metal-insulator-metal stack of monoclinic (010) HfO2 with (001) TiN electrodes and an additional oxygen dose of 3.7 × 10¹⁴ atoms/cm², Hf atom (bonded to 6 O at 1.99 to 2.21 Å; bonded to the added O; 3.1 Å into the monoclinic HfO2(010) from the electrode's outer plane) at interstitial O (1.7 Å into the monoclinic HfO2(010) from the electrode's outer plane) in a stack | LAK ΔSCF on r²SCAN geometries (remark: atoms' shifts narrowly missed their lab check; one small model of the interface; includes a wider rearrangement of the stack; a final state screened by an electron from the metal, up to 1 eV under the poorly screened one; the oxide's binding energies are probably too high) | Hf 4f chemical shift with respect to HfF4 vapour (solid's binding energy from the Fermi level, vapour's from the vacuum level) -8.52 eV
gas-phase dissociative ionization e⁻ + GeMe3(OCH2CF3) → GeMe2(OCH2CF3)⁺ + CH3 + 2 e⁻ | ωB97M-V//ωB97X-D3(BJ) (remark: not checked against measurements) | thermochemical threshold at 0 K 9.82 eV